C10H14LiN5O3 (space group P-1) / r2SCAN+rVV10 / number of electrons in occupied 2p states per C atom 2.7 / DOS-weighted average of E − E_VBM over occupied C 2p states -4.84 eV / number of electrons in occupied 2p states per O atom 4.5 / DOS-weighted average of E − E_VBM over occupied O 2p states -3.32 eV / number of electrons in occupied 2p states per N atom 3.4 / DOS-weighted average of E − E_VBM over occupied N 2p states -3.13 eV
Ca2FeWO6 (space group P-1) / r2SCAN+U / number of electrons in occupied 3d states per Fe atom 6.1 / DOS-weighted average of E − E_VBM over occupied Fe 3d states -3.52 eV / number of electrons in occupied 5d states per W atom 3.0 / DOS-weighted average of E − E_VBM over occupied W 5d states -6.16 eV / number of electrons in occupied 2p states per O atom 5.1 / DOS-weighted average of E − E_VBM over occupied O 2p states -4.19 eV